DFT results

r²SCAN run on Mn₂NiIr [I4̄m2, no. 119] finished: ratio of absorption cross-section to particle volume for a small sphere suspended in water at wavelengths of 400 to 700 nm = 10 μm²/μm³, ratio of absorption cross-section to particle volume for a small sphere suspended in water at wavelengths of 700 to 1350 nm = 3.1 μm²/μm³
r²SCAN+U+rVV10 shifted to the HSE06 gap run on KNa₂MnCl₆ [P1, no. 1] finished: index of refraction at 589 nm for light polarized 61° from the c-axis = 1.63, real part of the refractive index at 589 nm with the electric field 39° off the a axis = 1.88, index of refraction at 589 nm for light polarized 31° from the c-axis = 1.91
r²SCAN+U+rVV10 run on Tl₄VCl₇ [C2/m, no. 12] finished: magnetic moment per atom = 0.00 Bohr magnetons per atom
r²SCAN run on RhAuGa4 [Imma] finished: DOS at the Fermi level = 0.35 per eV per atom
r²SCAN+rVV10 run on Ba₅Bi₂O₂ [C2/m, no. 12] finished: main component Vzz of the EFG tensor at Bi = 3.81 ×10²¹ V/m², quadrupole asymmetry parameter for bismuth = 0.01, magnitude of CQ(Bi) = 38.9 MHz, highest zero-field quadrupole resonance frequency of the Bi nuclei = 6.48 MHz, main component Vzz of the EFG tensor at O = 1.06 ×10²¹ V/m², quadrupole asymmetry parameter for oxygen = 0.44
r²SCAN+rVV10 run on Cs₂Ge₃Br₈ [C2/m, no. 12] finished: VB1–VB2 splitting = 0.01 eV
r²SCAN run on ordered RuGa₀.₇₅Al₀.₂₅ [Pmmm, no. 47] finished: product of resistivity and electron mean free path along the least favourable axis = 7.83 ×10⁻¹⁶ Ω m²
r²SCAN run on Fe₅Co₆Ge [Immm, no. 71] finished: main component Vzz of the EFG tensor at Ge = -0.84 ×10²¹ V/m², quadrupole asymmetry parameter for germanium = 0.20, magnitude of CQ(Ge) = 4.00 MHz, highest zero-field quadrupole resonance frequency of the Ge nuclei = 0.664 MHz